DFT results

compound & case & theory & change in the cell's outward dipole (at the transition state, from the surface before the step) [e Å] & Hirshfeld charge of the reacting Si atom (at the transition state) [e] & Hirshfeld charge of the reacting Ge atom (at the transition state) [e] & Hirshfeld charge of the reacting Cl atom (at the transition state) [e] & Hirshfeld charge of the reacting H atom (at the transition state) [e] & change in the cell's outward dipole (after the step, with any gaseous product gone, from the surface before the step) [e Å] \\
\hline
Si(111) with a single hydrogen atom chemisorbed on each first-layer silicon atom & etch step (*Si)GeCl3 + HCl(g) → *SiH + GeCl4(g) (HCl breaking the last Ge-Si back bond), simulation box with 1.15 nm² in-plane area & r2SCAN+rVV10 & -0.09 & 0.06 & 0.36 & -0.15 & -0.01 & 0.42 \\